Calculated properties

diamond cubic Si (#227), Pt at an interstitial site
functional: r2SCAN meta-GGA
remark: may be far off, from a poor partition
Bader charge of the Pt atom (defect charge 0): -1.34 e

cubic diamond (C), Pt at an interstitial site
functional: r2SCAN meta-GGA
remark: this charge state isn't settled
Bader charge of the Pt atom (defect charge -2): 0.54 e

B-Ta2O5 (C2/c), interstitial Pt
functional: r2SCAN meta-GGA
Bader charge of the Pt atom (defect charge +6): 1.89 e
Bader charge of the Pt atom (defect charge +5): 1.78 e
Bader charge of the Pt atom (defect charge +4): 1.60 e
Bader charge of the Pt atom (defect charge +2): 0.93 e
Bader charge of the Pt atom (defect charge 0): 0.17 e

CuAu-ordered Ga₀.₅Al₀.₅As (#115), substitutional Pt impurity at the Ga site, chemically ordered alloy
functional: r2SCAN meta-GGA
remark: this charge state isn't settled
Bader charge of the Pt atom (defect charge +1): -0.29 e
Bader charge of the Pt atom (defect charge 0): -0.34 e
Bader charge of the Pt atom (defect charge -1): -0.36 e

Pt(111) with an adatom, added Pt atom (originally bonded to 3 Pt) carrying 2 Cl and 1 NH3, 1.67 nm² cell
functional: r2SCAN+rVV10
remark: a state may be metastable; its electronic state is in doubt; r2SCAN+rVV10's magnetism here may be an artefact
Bader charge of the Pt atom: 0.39 e
total Bader charge of the ligands: -0.51 e
outward displacement of the Pt atom: 0.02 Å
length of the Pt atom's shortest bond to the surface: 2.51 Å
number of the Pt atom's remaining bonds to the surface: 3

alpha-GeTe, substitutional Pt impurity at the Ge site
functional: r2SCAN+rVV10
remark: this charge state isn't settled
Bader charge of the Pt atom (defect charge 0): -0.33 e
Bader charge of the Pt atom (defect charge -2): -0.60 e

beta-Ga₂O₃ (#12), substitutional Pt impurity at the Ga site, 4i site, CN = 6 (O), mean d = 2.00 Å
functional: r2SCAN meta-GGA
Bader charge of the Pt atom (defect charge +2): 1.80 e
Bader charge of the Pt atom (defect charge +1): 1.66 e

ZrO2 (Pca21), interstitial Pt
functional: r2SCAN meta-GGA
remark: the guest may have taken a host atom's site; this charge state isn't settled
Bader charge of the Pt atom (defect charge -2): -0.85 e